First-principles data

Task: estimate the PBEsol ΔSCF on r2SCAN+rVV10 geometries result for a surface F atom (bonded to 2 Hf; 3.1 Å below the adsorbate-free surface's top heavy atom) beside intact adsorbed AlCl3 on monoclinic HfO$_{2}$($\bar{1}$11) fluorinated to 18.3 F atoms/nm² (coverage 0.76 per nm²) (remark: its lab check passed, but had no case like this; the surface is metastable, as it has a lower form; a bond of the surface opens).
Answer: F 1s binding energy (referenced to the vacuum level of the adsorbate-free surface, calibrated to one measured line) 693.07 eV

Q: What does HSE06 ΔSCF on r2SCAN+rVV10 geometries give for an F atom (in F5Mo; bonded to Mo, and to In of the surface; F-Mo 2.07 Å, F-surface In 2.17 Å) of reacted MoF6 (split into F5MoO (with O from the slab, on In) and F (on In)) on In$_{2}$O$_{3}$(111) (bixbyite, clean surface) (coverage 0.56 per nm²) (remark: its lab check passed, but had no case like this; other products may be lower)?
A: The F 1s binding energy (referenced to the vacuum level of the adsorbate-free surface, calibrated to one measured line) is 690.15 eV.